Computed values

transition-state theory on r2SCAN+rVV10 gives the reaction O-H* + Mo(C6H6)2 → O-Mo(C6H6)(C6H6·H)* on OH-terminated amorphous Ta2O5 (4.7 OH nm⁻²) (cell footprint 1.27 nm², gas pressure set to 10 Pa) (remark: this method missed its lab check on sticking probabilities; a lower path may exist; a structure isn't fully relaxed; one patch of a glass that a learned potential made; the product can fall back, so it assumes a further step that takes 1 s; the slab has a lower form) a log₁₀ of the net reaction rate per surface site (s⁻¹) at 150 °C, side reactions ignored of -1.9, a log₁₀ of the net reaction rate per surface site (s⁻¹) at 250 °C, side reactions ignored of -3.4, a log₁₀ of the net reaction rate per surface site (s⁻¹) at 350 °C, side reactions ignored of -5.1 and a log₁₀ of the net reaction rate per surface site (s⁻¹) at 450 °C, side reactions ignored of -6.3.

optB88-vdW//rev-vdW-DF2 predicts that Si-terminated hexagonal MoSi2(10-11) with an adsorbed layer of N(CH3)2 (surface cell area 1.07 nm²) (remark: not checked against measurements; the surface itself rearranges) has an average formation energy ΔE_form per adsorbed species at 3.7 adsorbates/nm², with gaseous CH4, NH3 and H2 as references of 1.02 eV, an average formation energy ΔE_form per adsorbed species at 4.7 adsorbates/nm², with gaseous CH4, NH3 and H2 as references of 1.12 eV, an average formation energy ΔE_form per adsorbed species at 5.6 adsorbates/nm², with gaseous CH4, NH3 and H2 as references of 1.31 eV and an average formation energy ΔE_form per adsorbed species at 6.6 adsorbates/nm², with gaseous CH4, NH3 and H2 as references of 1.72 eV.

r2SCAN+rVV10//PBE0-D3(BJ) predicts that the gas-phase reaction Rh(EtCp)(cod) → Rh(CH3)(cod) + cyclo[C(CH2)CHCHCHCH] (cod: 1,5-cyclooctadiene) (remark: the same calculation in ωB97M-V missed its lab check on main-group barriers; the saddle lies below the separated products; a bond opens before this saddle, over an unknown barrier) has a ΔH‡_298 (single step) of 262.6 kJ/mol.

r2SCAN+rVV10 gives single Rh atom on free-standing graphene with a six-atom vacancy (one ring removed) whose 6 edge atoms are substituted by N (remark: not checked against measurements; the atom falls into the opening, which then holds it; leaving the opening costs more) a cross-layer diffusion barrier starting at the landing site of 0.00 eV.

r2SCAN + defect scattering theory predicts that a Ru_{W} center in W (space group Im-3m) has a Δρ0/c in the dilute limit of 4.74 μΩ cm per at.%.

HISS gives an O vacancy near the Al2O3/4H-SiC(0001) interface (0.5 Å into the amorphous Al2O3 from interface 2, the C face, (000-1), of 4H-SiC against Al2O3, at a site bonded to 1 Al + 1 C, Fermi level at the VBM of 4H-SiC, against O2 molecules) (remark: one site in one model; not checked against measurements) a formation energy, charge state +1 of 2.35 eV and a formation energy, charge state 0 of 2.81 eV.

r2SCAN meta-GGA predicts that an O atom (bonded to 1 In and 2 Ga; 2.61 Å from the defect) at an O vacancy holding one H (charge -1; as H on metal; the missing O was bonded to 2 In and 2 Zn; nearest metals Zn at 1.7 Å, Zn at 1.9 Å, In at 2.7 Å, In at 2.7 Å and Ga at 3.2 Å) in amorphous InGaZnO4 (cooled at 270 K/ps) (remark: such values missed their lab check; a learned potential made the glass; metals trap two of the electrons, and in HSE06 such forms are almost never as stable as charge +1; includes a lasting rearrangement of the glass) has a C_Q (e²qQ/h) of ¹⁷O of 4.70 MHz and an electric-field-gradient (EFG) asymmetry η of 0.22.

HSE06 hybrid DFT predicts that Si DB with Si_2O backbonding near the interface of HfO2/SiO2/Si(001) (0.5 Å into the Si from interface 4, the lower (001) face of Si against SiO2, total charge 0, reaction: Si-H + H′2 → Si-H′ + HH′) (remark: one path at one site in one model; this method missed its lab check) has a reverse energy barrier of 2.28 eV.

RPBE//rev-vdW-DF2 gives the reaction Ru(CH2CHCH2)2(cod)* + O* → Ru(cyclo[CCH2CH2CHCHCH2CH2CH])(CH2CHCH2)2* + OH* on Ru(0001) (cod: 1,5-cyclooctadiene) a reaction barrier referenced to the separately adsorbed reactants of 1.86 eV.

r2SCAN on r2SCAN+rVV10 geometries predicts that the reaction Si-O + NH3 → Si-NH2 + H-O of one molecule with one Si-O bond in bond-switch-generated a-SiO2 of normal density (typical-bond average, N = 3) (remark: the same calculation in r2SCAN+rVV10 missed its lab check on reaction energies; the glass is a bond-switching model; at some sites the attacked bond doesn't fully break) has a ΔEr with respect to the isolated gas molecule and the empty glass host (exothermic if < 0) of 1.44 eV.

scalar-relativistic PBE0 gives a single gas-phase pair of neutral Mn and Te atoms (lowest electronic state found, relative to the separated-atom limit) (remark: not checked against measurements) an interatomic potential at 0.7 Å of 637.5 eV, an interatomic potential at 0.8 Å of 397.3 eV, an interatomic potential at 0.9 Å of 257.0 eV, an interatomic potential at 1 Å of 167.7 eV, an interatomic potential at 1.1 Å of 108.5 eV and an interatomic potential at 1.2 Å of 70.87 eV.

r2SCAN + Boltzmann transport with a constant mean free path predicts that Ba3 Sn5 (space group Cmcm) (r²SCAN meta-GGA geometry, axes labelled c, a, b from longest to shortest) (remark: this method missed its lab check; the bands' parts of the mean Hall coefficient nearly cancel, so unequal scattering could change even its sign) has an apparent carrier conc. n_Hall at 295 K (from magnitude of avg. RH) of 1.82 ×10²² cm⁻³ and a Hall mobility per nm of mean free path at 295 K of 0.847 cm²/Vs.

r2SCAN meta-GGA predicts that a C_{i} center in beta-Si3N4 (space group P6_3/m) (defect charge -2, N site with CN = 3, host d(N–Si) = 1.73–1.74 Å) has a N Bader charge (one atom, 0.8 Å from the defect center) of -1.80 e, a Si Bader charge (one atom, 1.8 Å from the defect center) of 3.04 e, a Si Bader charge (one atom, 2.1 Å from the defect center) of 3.01 e, a Bader charge of one Si atom 2.2 Å from the defect center (lower value of the 2 types at that distance) of 3.01 e, a Si QTAIM charge (single atom, 2.2 Å from the defect centre, higher-valued of 2 site types there) of 3.09 e and a Si Bader charge (one atom, 2.5 Å from the defect center) of 3.08 e.

HSE06 on r2SCAN geometries predicts that an O atom (bonded to 3 Ga; to 2 Ga without the defect; 3.66 Å from the defect) at interstitial H (charge -1; as a hydroxyl; nearest metals Ga at 2.6 Å, Ga at 2.6 Å, Ga at 2.8 Å, Ga at 2.9 Å and Ga at 3.1 Å) in am-Ga2O3 (remark: such values missed their lab check; a learned potential made the glass; metals trap two of the electrons, and in HSE06 such forms are almost never as stable as charge +1; includes a lasting rearrangement of the glass) has a C_Q (e²qQ/h) of ¹⁷O of 5.08 MHz.

r2SCAN+rVV10 predicts that a free-standing Hf0.5Zr0.5O2 slab (parent phase: polar orthorhombic Pca21, orientation: (110), cation layers: 8) (polarization along c, alternating Hf/Zr cation planes, 37 Å² surface cell with 3 O added per face in a peroxo configuration) (remark: not checked against measurements) has a mean cation–O bond length for 3-coordinate O on the higher-vacuum-level side of 2.08 Å, an average Bader charge of 3-fold cation-coordinated oxygen at the higher-vacuum-level surface of -1.29 e, a mean bond length of peroxide O bound to 1 cation (at the face with the higher vacuum level) of 2.00 Å, a mean Bader charge of peroxide O bound to 1 cation (at the face with the higher vacuum level) of -0.57 e, a mean bond length of peroxide O bound to 2 cations (at the face with the higher vacuum level) of 2.18 Å and a mean Bader charge of peroxide O bound to 2 cations (at the face with the higher vacuum level) of -0.60 e.

B2GP-PLYP-D3(BJ)//ωB97X-D3(BJ) predicts that the gas-phase dissociative electron attachment e⁻ + InMe2(OAc) → InMe(OAc)⁻ + CH3 (remark: not checked against measurements) has a reaction threshold energy from thermochemistry at 0 K of 0.91 eV.

rev-vdW-DF2 gives splitting of CH3N(C)CH2C* into CH3NC* + CH2C* on the mixed aluminum/cobalt-terminated CoAl(110) surface (remark: not checked against measurements) a ΔEr (each adsorbed species calculated separately) of -0.17 eV.

PBEsol + non-self-consistent spin-orbit coupling on rescaled r2SCAN geometries predicts that an unsupported (100) film with a thickness of 0.74 nm, made of Al1 Rh1 (space group Pm-3m) (thickness 5 atomic layers, two Al-terminated surfaces, T = 300 K, I ∥ [010]) (remark: not checked against measurements; functionals differ widely on its moments; run without spin, though it may be magnetic) has a width-normalized ballistic conductance at ΔEF = -0.2 eV of 5.42 G₀/nm, a width-normalized ballistic conductance at ΔEF = -0.1 eV of 7.05 G₀/nm, a width-normalized ballistic conductance at ΔEF = +0.1 eV of 9.27 G₀/nm and a width-normalized ballistic conductance at ΔEF = +0.2 eV of 10.7 G₀/nm.

r2SCAN meta-GGA gives an O atom (bonded to 4 In; 3.05 Å from the defect) at an O vacancy holding one H (charge +1; as H on metal; the missing O was bonded to 3 In; nearest metals In at 2.0 Å, In at 2.3 Å, In at 2.4 Å, In at 3.1 Å and In at 3.6 Å) in amorphous In-Ga-Zn-O (In:Ga:Zn = 10:1:1) (remark: not checked against measurements; a learned potential made the glass; without the cell's charged background, about 0.2 eV higher per unit of positive charge; with the core hole its sign may differ) an initial-state contribution to the O 1s binding energy shift from the average over O atoms in the defect-free film of -0.11 eV and a ΔEB(O 1s, initial state) with respect to the same site in the defect-free cell of -0.13 eV.

r2SCAN ΔSCF gives the O atom (of those within 4 Å) whose 1s level changes most at interstitial H (charge -1) in am-In2O3 (remark: not checked against measurements; a learned potential made the glass; without the cell's charged background, about 0.2 eV higher per unit of positive charge; some sites include a lasting rearrangement of the glass; most sites probably have a lower form) a ΔEB(O 1s) relative to the O average in the defect-free film (mean of 16 sites) of -0.32 eV, a shift in O 1s core-electron binding energy (ΔCEBE) from the O average of the film without defects, minimum of 16 sites of -0.85 eV, a maximum ΔEB(O 1s) over 16 sites, referenced to the mean for O in the defect-free film of 0.09 eV, an O 1s BE shift vs. the defect-free film's O mean (average of the 6 sites with 3 In as bonded neighbors) of -0.50 eV and an O 1s BE shift vs. the defect-free film's O mean (average of the 10 sites with 4 In as bonded neighbors) of -0.21 eV.

HSE06 hybrid DFT predicts that an N dangling bond (backed by three Ga) near the interface of Si3N4 on the polar faces of Al0.25Ga0.75N (1.0 Å into the Al0.25Ga0.75N from interface 2, the N face, (000-1), of Al0.25Ga0.75N against Si3N4) (remark: one site in one model; shallow levels aren't counted) has a thermodynamically stable charge state for EF at the Al0.25Ga0.75N valence band maximum of 0.00 e and a q(EF = E_CBM), Al0.25Ga0.75N of -1 e.

HSE06 hybrid DFT gives Sc on Ga's site next to a vacancy of Ga in wurtzite GaN (space group P63mc) (net spin 2 μB at charge -1 and 1 μB at charge -2) (remark: such energies were too low in their lab check) a classical (Franck-Condon) emission energy for radiative electron capture at charge -1 of 0.82 eV, an E_abs for electron photoemission to the conduction band from q = -2 (vertical) of 1.98 eV, a vertical emission energy for radiative hole capture at charge state -2 of 1.24 eV and a vertical valence-band-to-defect transition energy, initial charge -1 of 2.39 eV.

r2SCAN + Boltzmann transport with electron-phonon scattering predicts that LaNi (space group Cmcm) (axes a < c < b) (remark: this method missed its lab check) has a phonon-limited electrical resistivity along a at 295 K of 38.4 uOhm cm, an electron-phonon resistivity at 295 K along [010] of 82.6 uOhm cm, a ρc(295 K), phonon-limited of 31.6 uOhm cm, a phonon-limited electrical resistivity at 295 K from the direction-averaged conductivity of 43.0 uOhm cm and a carrier mean free path of the electrons at 295 K, as the ρλ product over the electron-phonon resistivity of 2.69 nm.

transition-state theory on PBE0-D3(BJ) gives the gas-phase reaction In(NEtMe)3 + H2O → In(NEtMe)2(OH) + HNEtMe (remark: not checked against measurements; the saddle lies below the separated products; the reactants first form a complex; the barrier from the reactants' complex may be much higher; at the collision or kT/h limit) a log10 of the pseudo-first-order rate coefficient (s⁻¹) at 200 °C under 100 Pa of the co-reactant of 7.0.